Formula; Symmetry; Case; Method; Isotropic HFCC for ¹³C [MHz]; ¹³C anisotropic hyperfine parameter b (A∥ = a + 2b) [MHz]; N↑ − N↓ in the atom's Voronoi cell [electrons]
4H-SiC; P63mc; B on Si's site, 4H polytype, charge 0, spin 1/2, on the hexagonal site of Si, about Cs symmetry, nucleus: C with 1 B at 1.66 Å and 3 Si at 1.90 to 1.92 Å, 3.14 Å from the atom with the most spin; PBEsol on HSE06 geometries; 5.32; 3.90; 0.036